Task: estimate the r2SCAN meta-GGA result for a Ga vacancy with added 3 H near the interface of amorphous Al2O3 on amorphous InGa3Zn2O8 (2.2 Å into the amorphous InGa3Zn2O8 from interface 1) (remark: one site in one model; includes a wider rearrangement of the stack; not checked against measurements).
Answer: energy gained by binding 3 separate interstitial H atoms from 5.5 Å into a-InGa3Zn2O8 (positive if bound), EF at the top of the a-InGa3Zn2O8 valence band -0.71 eV